NbPtCu(11-20) (P-6m2, no. 187), slab thickness = 10.8 Å by HSE06 => DOS near EF (about ±0.2 eV) 0.646 states/eV per atom